First-principles data

one Br atom on free-standing graphene with a four-atom hole (one C and its three neighbours) whose 6 rim atoms each carry one H, as landed; r²SCAN+rVV10 (remark: within the noise); highest harmonic vibrational frequency of the guest (sheet fixed) 83 cm⁻¹; 2nd highest harmonic wavenumber of the guest with the sheet frozen 45 cm⁻¹; harmonic vib. freq. of the guest (3rd highest, fixed host) 26 cm⁻¹
rutile SnO2, point defect Ca_Sn, charge 0, spin 1, about C2v symmetry, nucleus: Sn with 6 O at 1.99 to 2.08 Å, 4.78 Å from the atom with the most spin, mean of 2 alike; HSE06 hybrid DFT (remark: the isotropic part lacks core polarization); ¹¹⁹Sn isotropic hyperfine parameter 6.24 MHz; A_dip(¹¹⁹Sn) (A∥ = A_iso + 2A_dip) 0.10 MHz
conversion of Al(N(CH3)2)F(ad) to AlF(ad) + N(CH3)2(ad) on the mixed Al/Ru termination of RuAl(110); rev-vdW-DF2 (remark: this method puts whole depositions too far uphill); reaction energy E_rxn, non-interacting separate adsorbates 0.25 eV
In at the coincidence interface of Mo(110) with Ta-terminated WC-type TaN(0001), one solute atom per 1.05 nm², matched at 15:14 surface cells, rotated by 0.4°, TaN strained by 1.4% and -0.7%; RPBE (remark: the same calculation in r2SCAN missed its lab check; an idealized interface, with no sites tried inside the TaN); solute-induced change in the work of separation per solute atom in the Rice-Wang model, solute on the Mo side after fracture (negative = embrittling) -1.87 eV
HfZrO4 (Pc), La on Hf's site next to Ta on Hf's site, polar orthorhombic phase, Hf and Zr in alternate (001) planes, charge +1, spin 1/2, about C1 symmetry, nucleus: Ta with 7 O at 1.87 to 2.27 Å, part of the defect, 3.75 Å from the atom with the most spin; HSE06 hybrid DFT (remark: transition-metal guests' couplings missed their lab check; a lower, rearranged state exists; the isotropic part lacks core polarization; in a test radical the isotropic part was over 25% off the all-electron value); axial component b of the ¹⁸¹Ta hyperfine tensor (A∥ = A_iso + 2b) -0.12 MHz
4H-SiC, (S_C–N_i) defect complex, ground-state configuration in each charge state; DD-r²SCAN (remark: not checked against measurements); relaxation volume of the defect with charge -1, electron chemical potential at the VBM 20.9 Å3; relaxation volume in charge state -1 with the Fermi level at the conduction band minimum 20.4 Å3; ∂E^f/∂ε_biax, (001) plane, tensile ε > 0, q = -1, E_F = VBM -488 meV/%; strain derivative of the defect formation energy for uniaxial stress along [100] (tensile strain positive), charge state -1, E_F at the VBM, minimum over defect orientations -203 meV/%; upper limit over orientations of the formation energy vs. tensile strain slope, uniaxial stress along [100], charge -1, Fermi energy at the valence band edge -178 meV/%
beta-Ga2O3 (C2/m), vacancy of Ga next to interstitial H, on the Ga site with 4 O neighbours at a mean 1.84 Å, net spin 1 μB at charge -1 and 0 μB at charge -2, in a metastable form at charge -2; HSE06 + one-dimensional multiphonon theory (remark: such values missed their lab check badly, and real capture can be far faster); electron-capture cross section of the -1 charge state at room temperature, direct multiphonon process 1.9e-18 cm²; electron-capture cross section of the -1 charge state at 150 K, direct multiphonon process 3.9e-19 cm²; electron-capture cross section of the -1 charge state at 450 K, direct multiphonon process 4.5e-18 cm²; nonradiative electron capture coefficient at room temperature, direct multiphonon emission, for a center initially in charge state -1 4.2e-11 cm³/s; activation energy of the electron capture cross-section near 300 K, charge state -1 0.06 eV
a-In–Ga–Zn–O with cation ratio In:Ga:Zn = 2:1:1, metal with the most spin at an O vacancy holding one H (charge 0; with one electron trapped on metals); HSE06 on r²SCAN geometries (remark: not checked against measurements; a learned potential made the glass; this method's Ga and In couplings were 30 to 70% too small in two measured radicals; the isotropic part lacks core polarization; such forms are almost never the stable ones; most sites may ionize in a larger cell); mean ¹¹⁵In Fermi-contact coupling over 7 sites that are In 3699 MHz; isotropic hyperfine coupling constant (hfcc) of indium-115, minimum for the 7 sites in which that atom is indium 1705 MHz; A_iso(¹¹⁵In) (max. of 7 sites where that metal is In) 7746 MHz; 1σ of the isotropic ¹¹⁵In HFC over 7 sites where that metal is In 2219 MHz
interstitial C at the coincidence interface of B20 CoSi(001) with TiN(001), area per solute 0.77 nm², supercell with 4:9 surface cells, rotation angle 0°, in-plane strains in TiN of -2.4% and -2.4%; r2SCAN meta-GGA (remark: not checked against measurements; an idealized interface, with no sites tried inside the TiN; r2SCAN probably overstates its magnetism; the host has moments that may be an artifact; the interface was relaxed in a higher electronic state); segregation energy for the energetically preferred site, interstitial solute in bulk CoSi as reference (negative = stable segregation) -3.05 eV
amorphous InGaZnO4 with 6.9 OH per nm², loss peak (mostly the O-H stretch of OH bonded to Ga and In) in the infrared difference spectrum (after less before, reacting groups only, field normal to the surface, 20 cm-1 line width) of the step O-H* + WF6 → O-WF5* + HF, 1.2 nm² cell; r²SCAN+rVV10 (remark: such values missed their lab check in r2SCAN+rVV10; one small patch, and a learned potential made the glass; the product may have lower forms); harmonic frequency ω 3767 cm⁻¹
Pd2Al3 (P-3m1), free-standing 3 nm thick (10-10) film, 25 atomic layers, both faces Al-terminated, 300 K, current along [0001]; PBEsol + non-self-consistent spin-orbit coupling on rescaled r²SCAN geometries (remark: not checked against measurements); ballistic-limit G/W 13.1 G₀/nm; ballistic Landauer conductance per cross-sectional area G/A 0.340 ×10¹⁵ S/m²; bulk-normalized ballistic conductance per area 0.756; electrical conductivity normalized to the bulk value for the same constant relaxation time 0.708
wurtzite ZnO, (In_Zn–Li_Zn) defect complex, charge 0, atom: In with 4 O at 2.02 to 2.10 Å, part of the defect; HSE06 ΔSCF on r²SCAN geometries (remark: such values missed their lab check, which had only other elements); ΔE_B(In 3d) relative to In_Zn (q = +1) -0.54 eV
AlNi (Pm-3m), vacancy-mediated migration of Hf, from Hf_Ni plus V_Ni, ground-state pair has Hf moved to the Al sublattice, rich-limit chemical potentials from the elements or vanishing vacancy formation energy, competing compounds neglected; r2SCAN meta-GGA (remark: this method missed its lab check; an upper bound; diffusion in real samples may be far faster); Ni-rich activation energy for diffusion via equilibrium vacancies 3.39 eV; Al-rich activation energy for diffusion via equilibrium vacancies 2.34 eV
Ga-Zn-O in the amorphous phase (Ga:Zn at. ratio 5:1), O atom (bonded to 3 Ga; 3.85 Å from the defect) at interstitial H (charge -1; as a hydroxyl; nearest metals Ga at 2.3 Å, Ga at 2.6 Å, Ga at 2.7 Å, Zn at 3.0 Å and Ga at 3.2 Å); r2SCAN meta-GGA (remark: not checked against measurements; a learned potential made the glass; metals trap two of the electrons; includes a lasting rearrangement of the glass; without the cell's charged background, about 0.2 eV higher per unit of positive charge; with the core hole its sign may differ); initial-state O 1s core-level binding energy shift relative to the O average in the defect-free film 0.10 eV; defect-induced initial-state shift in the O 1s binding energy of the same atom -0.26 eV
a-In–Ga–Zn–O with cation ratio In:Ga:Zn = 10:1:1, Zn atom (bonded to 5 O; to 4 O without the defect; 2.74 Å from the defect) at interstitial H (charge -1; as a hydroxyl; nearest metals Ga at 2.7 Å, Zn at 2.7 Å, In at 2.8 Å, In at 3.0 Å and In at 3.2 Å); LAK on r²SCAN geometries (remark: such values missed their lab check; a learned potential made the glass; it may ionize in a larger cell; metals trap two of the electrons, and in HSE06 such forms are almost never as stable as charge +1; includes a lasting rearrangement of the glass); ⁶⁷Zn C_Q -30.6 MHz
SiO2/Si(001) interface (model 3), Si dangling bond (backed by three Si, a centre of the Pb family) with added CH3 near the interface, 0.9 Å from interface 1 on the Si side; HISS (remark: one site in one model; shallow levels aren't counted; a lower structure may be missing; its depth differs with its charge); charge state of lowest formation energy over the whole Si band gap 0.00 e
polar orthorhombic (Pca21) ZrO2 with Gd on 12.5% of the cation sites and F on 6.25% of the anion sites, stress-free, one quasi-random Zr28Gd4O60F4 cell, uniform polarization reversal with the polar and spacer layers swapping roles; r²SCAN+rVV10 (remark: this method missed its lab check; real films switch at far lower fields); homogeneous-switching coercive field from the path's steepest slope, forward 10.1 MV/cm; backward-switching intrinsic E_c, from the steepest gradient of the energy–polarization path 5.0 MV/cm
a single Sb adatom at a close-packed step of Ir(100); r²SCAN+rVV10; shortest distance to an Ir atom at the bottom of the step 2.71 Å; AIM atomic charge at the step's foot 0.59 e; magnitude of the Hirshfeld-partitioned spin moment at the step foot 0.00 μB
transition state of the gas-phase abstraction Al(CH3CH(CH3)O)(CH3)2 + NH2 → Al(CH3CH(CH3)O)(CH2)(CH3) + NH3, reaction path with 2S+1 = 2; ωB97X-D3(BJ); imaginary-mode wavenumber (magnitude) 1472 cm⁻¹; length of the additional Al-N bond between the two reactants 1.91 Å; MBO of the extra Al–N bond between the two reactants 0.75; sum of Hirshfeld atomic charges Σq over the fragment from reactant 1 0.05 e; net spin population on the first reactant fragment 0.91
beta-Si3N4, point defect H_N, Wyckoff 2c N site on the threefold axis, charge state -2, H displaced off the site like an interstitial next to a vacancy, without free-carrier scattering, defect density 1×10^20 cm^-3, averaged over directions; PBEsol (partly with r²SCAN force constants) + T-matrix and Boltzmann transport (remark: the same calculation in r2SCAN missed its lab check on dopants that give free carriers; the defect's scattering is probably a little low; this method makes the pure crystal's conductivity far too high; rough, as an atom is too loosely held to be harmonic); excess thermal resistivity at room temperature 6.7 m K/kW
wet-etch step in which HF in water breaks the Al-P bond of the AlP cluster model AlCl2(H2O)-PH2, plus 3 explicit H2O, etchant conc. 1 M, route beginning with attachment of the incoming group to the metal; DLPNO-CCSD(T)/CBS//B3LYP-D4 plus ωB97M-V/SMD solvation (remark: this method missed its lab check; the metal has fewer neighbors than in many solids, so may react far more easily than its film; the metal may hold too few waters; ωB97M-V's barriers on metals are below measured ones); Gibbs free energy barrier at 25 °C (largest rise from the reactants or any preceding minimum) 56.6 kJ/mol; log₁₀(k_TST/s⁻¹) per bond (25 °C, [etchant] = 1 M) 2.9
bare tetragonal SrTiO3(001), SrO-ended, ordered monolayer of the thiol C12H26S (R-SH → RS* + H*, R = dodecyl, H* on a surface anion), 3.3 molecules/nm², 1 per cell; rev-vdW-DF2 (remark: this kind of calculation missed its lab check; such tilts were far too large); cant angle of the chains from the surface normal 55 deg
theta-Al2O3, (Ga_Al–Mg_Al) defect complex, charge 0, spin 1/2, on the Al site with 4 O at a mean 1.77 Å and the Al site with 6 O at a mean 1.93 Å, about C1 symmetry, nucleus: O with 2 Al at 1.72 to 1.73 Å and 1 Mg at 1.96 Å, 2.87 Å from the atom with the most spin; PBEsol on HSE06 geometries (remark: HSE06, which gave the structure, may spread the hole too far); a_iso(¹⁷O) -4.25 MHz; anisotropic part b of the ¹⁷O hyperfine interaction (A∥ = a_iso + 2b) -10.3 MHz; ¹⁷O nuclear quadrupole coupling e²Qq/h 2.05 MHz; net unpaired spin inside the atomic Voronoi polyhedron 0.066 electrons
Ga-Zn-O in the amorphous phase (Ga:Zn at. ratio 1:5), Zn atom (with a share of the trapped electrons; neighbours O at 1.96, 1.99 and 2.07 Å; nearest metal Zn at 2.43 Å; 3.03 Å from the defect) at interstitial H (charge -1; as a hydroxyl; nearest metals Zn at 2.2 Å, Zn at 2.4 Å, Zn at 2.4 Å, Zn at 2.4 Å and Zn at 2.8 Å); r²SCAN ΔSCF (remark: not checked against measurements; a learned potential made the glass; it may ionize in a larger cell; metals trap two of the electrons, and in HSE06 such forms are almost never as stable as charge +1; includes a lasting rearrangement of the glass; without the cell's charged background, about 0.2 eV higher per unit of positive charge); Zn 2p XPS binding energy shift vs. the mean over Zn atoms in the defect-free film -0.63 eV